Computed values

hydroxylated rutile SnO2(110), with 4.7 terminal OH and 4.7 bridging OH per nm², reaction O-H* + SnEt4 → O-SnEt3* + C2H6 (first ligand exchange), 1.29 nm² cell / r2SCAN+rVV10 (remark: other bonds change too; sensitive to the slab's thickness) / Bader charge on the reacting H atom in the transition state 0.41 e / Bader charge on the reacting Sn atom in the transition state 1.59 e / Bader charge on the reacting C atom in the transition state -0.45 e
hydroxylated α-Al<sub>2</sub>O<sub>3</sub>(0001) with 15.3 bridging OH per nm², reaction O-H* + AlMeCl2 → O-AlCl2* + CH4 (first ligand exchange), cell area 1.37 nm² / r2SCAN+rVV10 (remark: charges from the smooth valence density) / net Bader charge of the reacting H at the TS 0.48 e / net Bader charge of the reacting Al at the TS 2.46 e / net Bader charge of the reacting C at the TS -0.57 e